Computed values

Compound; Space group; System; Functional; Remark; Result
(0 1 0) Cd2ZnS2Se surface; Imm2, orthorhombic; 8.3 Å slab; HSE06@PBE; -; computed min. direct gap 2.313 eV
NbWTe4; P-6m2, hexagonal; V_Te[0] (next to 3 Nb), supercell of 24 atoms; rev-vdW-DF2; -; average outward movement of the atoms coordinating the defect site 0.255 Å
ScInAlGaN4; Imma; -; DFT-PBEsol; -; "theoretical density 6.260 g/cm^3; mean nearest-neighbour (NN) spacing 2.126 Å; unit cell dimension a 6.137 Å; cell length b 6.225 Å; lattice parameter c 8.679 Å; average distance from Al to its 6 nearest neighbors 2.085 Å"
InGa3O6; R3; Zn substituting for Ga (site 2 of 3), 16.7% Zn; DFT-PBEsol; -; computed gap between the highest occupied and lowest unoccupied levels 0.000 eV
(1 1 0) alpha-elemental tin surface; -; H-terminated 9.4 Å slab; DFT-r2SCAN; -; ionization energy 4.73 eV
(1 1 0) PtNiGeSi surface; P4mm, tetragonal; 7.1 Å slab; DFT-PBE; -; computed band gap 0.00 eV
MoReSe4; C2/m, monoclinic; two-dimensional (2D) nanosheet, 1-layer; PBE+D3(BJ); -; "mean nearest-neighbour (NN) spacing 2.518 Å; thickness between the outermost atoms 3.621 Å; unit cell dimension a 3.204 Å; cell length b 5.713 Å"
2H-tantalum disulphide; P63/mmc, hexagonal; two-dimensional (2D) nanosheet, N = 3 layers; PBE+D3(BJ); -; cleavage energy 0.59 J/m²
W2S3Se; P2/m; -; DFT (LDA); doubtful; effective mass of electrons 0.56 m₀
TiMoS4; Pm, monoclinic; two-dimensional (2D) nanosheet, 1-layer; PBE+D3(BJ); -; electron work function 6.12 eV
(1 1 0) gamma-titanium monoaluminide surface; P4/mmm, tetragonal; 6.0 Å slab; DFT-PBE; -; surface formation energy 1.69 J/m²
(0 0 1) Al2Cu surface; P2/m, monoclinic; 6.6 Å slab; DFT (LDA); -; electron work function 4.46 eV
CoAgAl2; P4/mmm, tetragonal; Sn_Al, 1 out of 16; DFT-r2SCAN; -; substitution energy 1.50 eV
(1 0 0) GeSi5 surface; I-4m2, tetragonal; H-terminated 3.9 Å slab; HSE06@PBE; -; electron affinity χ 2.59 eV
MnZnS2; -; (110) film, about 7 Å thick ({100} on the underlying cubic axes), with Mg for the outermost Mn; DFT (LDA); -; "density of electronic states g(E) within roughly 0.2 eV on either side of the Fermi level 0.167 states/eV per atom; largest on-site spin moment 3.856 μ_B"
(1 1 0) rock salt sodium bromide surface; -; 4.2 Å slab; DFT-r2SCAN; -; ionization energy 6.47 eV